Computed values

Ba in place of Pb at the head-to-tail 90° domain wall on (101) in tetragonal PbTiO3, charge 0, defect at (0, 0, 0) of the non-polar parent's cell, one defect per 89 Å² of wall | r²SCAN+rVV10 | smallest Ba bond length, most stable domain-wall configuration: 2.72 Å | QB(Ba), lowest-energy site at the wall: 1.57 e | minimum bond length at Ba in the domain where the defect is lowest in energy: 2.73 Å | QTAIM (Bader) net charge of Ba in its favored domain: 1.58 e
Cu at the Σ11 [11̄0] symmetric tilt grain boundary with (113) boundary plane in fcc Al, solute in place of Al, solute density per area 7.56 nm⁻² | PBEsol + Landauer transport (remark: the same calculation in r2SCAN missed its lab check on pure metals' clean boundaries; the solute changed the boundary's structure; may not be converged) | ΔγGB (specific resistance change from the clean GB): 0.146 fΩ m² | area-specific resistance: 0.435 fΩ m² | 1 − T̄ (T̄ = mean electron transmission probability): 39.8 % | Landauer conductance per unit cross-sectional area: 0.9128 ×10¹⁵ S/m²
monoclinic HfO2 in P21/c, interstitial F, charge -1, no free-carrier scattering, 1e20 defects/cm³ | HSE06 (partly with r²SCAN force constants) + T-matrix and Boltzmann transport (remark: the same calculation in r2SCAN missed its lab check on dopants that give free carriers; the defect's scattering is probably a little low; the host's anharmonic force constants fit less well than usual) | average phonon-defect relaxation rate 1/τ at 1.5 THz, force-constant change only: 7.8 ns⁻¹ | average phonon-defect relaxation rate 1/τ at 2 THz, force-constant change only: 38 ns⁻¹ | average phonon-defect relaxation rate 1/τ at 3 THz, force-constant change only: 45 ns⁻¹ | average phonon-defect relaxation rate 1/τ at 4 THz, force-constant change only: 49 ns⁻¹ | average phonon-defect relaxation rate 1/τ at 6 THz, force-constant change only: 88 ns⁻¹ | average phonon-defect relaxation rate 1/τ at 8 THz, force-constant change only: 120 ns⁻¹
amorphous 4:1:1 indium-gallium-zinc oxide, metal with a share of the trapped electrons at interstitial H (charge -1; with two electrons trapped on metals) | HSE06 ΔSCF on r²SCAN geometries (remark: not checked against measurements; a learned potential made the glass; most sites may ionize in a larger cell; some sites include a lasting rearrangement of the glass; most sites are probably less stable than at charge +1) | 1σ width of the Zn 2p core-level shift (CLS) distribution for the 4 sites where that species is Zn: 0.23 eV
3C-SiC in F-43m, interstitial Mo, in the lowest form on its migration path | PBEsol (remark: not checked against measurements) | lowest diagonal component of the elastic dipole tensor in its principal axes, for charge state +1 and a Fermi level at the valence band edge (positive if it swells the crystal): 20.5 eV | middle eigenvalue of the elastic dipole tensor, charge state +1, EF at the valence band maximum (positive for lattice expansion): 22.7 eV | largest principal elastic dipole component, q = +1, Fermi level referenced to and set at the VBM (positive sign for lattice dilation): 29.7 eV
one N atom replacing one O atom in amorphous Ga-Zn oxide (Ga:Zn atomic ratio 5:1), for EF at the conduction band minimum and ½N₂ and ½O₂ reservoirs, at the oxygen site formerly bound to gallium at 1.81 and 1.92 Å and zinc at 2.02 Å | DD-PBE0 (remark: a learned potential made the glass; not checked against measurements, and a related check on crystals missed; a single hole may be bound too weakly; one site in one model) | defect formation energy, q = 0: 4.49 eV
indium zinc oxide (amorphous, 5 In per 1 Zn), Zn atom (bonded to 3 O; to 4 O without the defect; 1.87 Å from the defect) at an O vacancy (charge 0; the missing O was bonded to 2 In and 2 Zn; nearest metals In at 1.6 Å, Zn at 1.9 Å, In at 2.2 Å, Zn at 2.7 Å and In at 3.8 Å) | r2SCAN (remark: such values missed their lab check; a learned potential made the glass; it may ionize in a larger cell) | C_Q(⁶⁷Zn): 16.3 MHz | quadrupolar asymmetry: 0.82
α-cristobalite SiO₂(101) slab bearing 4.9 single silanols (≡Si-OH) per square nanometer of surface, band of the C-H stretch of CH3 bonded to N (the lower in wavenumber of 2 such; one mode per cell) at the reacting site after the step La-O-H* + Hf(NMe2)4 → La-O-Hf(NMe2)3* + HNMe2 (earlier: LaCp3 binds at O-H and loses Cp as CpH, then H2O replaces the grafted group's Cp with OH, releasing CpH (twice)), slab model with a cell area of 1.6 nm² | rev-vdW-DF2 (remark: not checked against measurements; other bonds also changed, which the equation doesn't show; the product may have lower forms) | per-cell infrared absorption intensity for light polarized normal to the surface: 1.8 km/mol
cyclo[C(CH)CCCHCH(O)]* + * → cyclo[C(CH)CCCCH(O)]* + H* over Ir(100) | harmonic transition-state theory on optB88-vdW//rev-vdW-DF2 (remark: the same calculation in rev-vdW-DF2 missed its lab check on barriers) | decadic logarithm of the forward rate coefficient in s⁻¹ at 200 °C: 3.3 | decadic logarithm of the forward rate coefficient in s⁻¹ at 300 °C: 5.0 | decadic logarithm of the forward rate coefficient in s⁻¹ at 400 °C: 6.2 | log10 kb (s⁻¹ per site, unit coverages) at 300 °C: 8.1
clean Cu₂O(111) surface, C atom (in C3H7Cl2Si; bonded to 2 H and 2 C) of reacted Si(nPr)Cl3 (split into C3H7Cl2Si (on Cu and O) and Cl (on Cu)), adsorbate coverage of 0.81 per nm² | PBEsol ΔSCF on r²SCAN+rVV10 geometries (remark: its lab check passed, but had no case like this; another termination may be more stable; the surface is metastable, as it has a lower form; includes a rearrangement of the slab; other products may be lower) | C 1s core-level binding energy (CLBE, from the surface's pre-adsorption vacuum level, aligned to one measured peak): 290.40 eV
the aqueous oxidation of the Ge-Si bond of GeH(OH)2-SiH3 (a cluster model of SiGe) by H2O2 with F⁻, 3 further explicit waters, etchant at 1 mol/L, its parts already together, multistep oxidation | PBE0-D3(BJ)/SMD//B3LYP-D4 (remark: this method missed its lab check; no saddle was found, so a constrained structure stands in for it) | ΔG of TS2 vs. separated reactants (Ge–Si cleavage, 25 °C): 40.8 kJ mol⁻¹ | relative Gibbs energy of TS3 at 25 °C (Si-O bond formation and H transfer, separated reactants = 0): 36.6 kJ mol⁻¹ | free-energy change at 25 °C on going from the separated reactants to the fourth transition state (in which Si–F breaks and H is transferred): 48.9 kJ mol⁻¹
orthorhombic ordered Mg₀.₅Zn₀.₅O in #26, potassium atom occupying a magnesium lattice site (K_Mg), chemically ordered alloy | r2SCAN | Bader charge of the K atom in charge state -1: 0.77 e
antipolar orthorhombic ZrO₂ (Pbca) with 3.12% of the cations replaced by Al and 1.56% of the anions by Cl, stress-free, Zr₃₁AlO₆₃Cl SQS supercell, one configuration | r2SCAN (remark: not checked against measurements) | shortest pseudocubic lattice parameter: 5.044 Å | intermediate pseudocubic lattice constant: 5.106 Å | largest pseudocubic lattice parameter: 5.282 Å
gas-phase reaction WCl₆ + CH₃SH → W(CH₃S)Cl₅ + HCl | transition-state theory with Eckart tunneling on CCSD(T)//ωB97X-D3(BJ) (ωB97X-V for some structures) (remark: the same calculation in ωB97M-V missed its lab check on rates; its basis overbinds saddles with such heavy atoms, so the barrier is probably too low) | log₁₀ of the rate coefficient in cm³ molecule⁻¹ s⁻¹ at 100 °C in the high-pressure limit: -26.0 | log₁₀ of the rate coefficient in cm³ molecule⁻¹ s⁻¹ at 200 °C in the high-pressure limit: -23.4 | log₁₀ of the rate coefficient in cm³ molecule⁻¹ s⁻¹ at 300 °C in the high-pressure limit: -21.7 | log₁₀ of the rate coefficient in cm³ molecule⁻¹ s⁻¹ at 400 °C in the high-pressure limit: -20.5
interstitial F in a stack of monoclinic HfO2(010) between TiN(001) electrodes with 7.5 more O per nm², 2.4 Å inside the electrode from interface 1, 9.4×10¹³ per cm² | r2SCAN (remark: one site in one model; the defect moves or rebonds away from this site; includes a wider rearrangement of the stack; not checked against measurements) | ΔEf at the gate-electrode Fermi level, F₂ molecules as reference: -1.20 eV
monoclinic zirconium dioxide in #14, iridium atom occupying a zirconium lattice site (Ir_Zr), charge -2, spin 1/2, about C1 symmetry, nucleus: O with 3 Zr at 2.05 to 2.14 Å, 3.11 Å from the atom with the most spin | r²SCAN on HSE06 geometries (remark: this charge is never the stable one) | ¹⁷O CQ: -0.82 MHz | spin-up minus spin-down electron count in the atom's Voronoi cell: 0.005 electrons